First-principles data

At the r2SCAN level, an O vacancy with one H inside, in amorphous InAlO (cation ratio In:Al = 2:1) (remark: a learned potential made the glass; not checked against measurements; leaves out levels buried in the valence band; some of its traps are shallow in r2SCAN, and may ionise in a larger cell) shows a standard deviation over sites of the filled Kohn-Sham defect level (charge -1) of 0.36 eV.